DFT results

- Eu₂STe (P4/mmm): WC (remark: doubtful) density of states within about 0.2 eV of the Fermi level 0.654 states/eV per atom, spin polarisation near the Fermi level 83.77 %
- Ni3Cu (I4/mmm): DFT (PBEsol) density of states within about 0.2 eV of the Fermi level 1.291 states/eV per atom, mean Fermi velocity 2.095 10⁵ m/s, spin polarisation near the Fermi level -69.05 %, largest spin moment on one atom 0.582 μB
- AlTlTiAs₂ (P4̄m2): DFT (PBE) density of states within about 0.2 eV of the Fermi level 0.778 states/eV per atom
- OsNa₂Br₆ (Fm3̄m): DFT-LDA density of states within about 0.2 eV of the Fermi level 0.697 states/eV per atom, spin polarisation near the Fermi level -12.21 %, largest spin moment on one atom 0.693 μB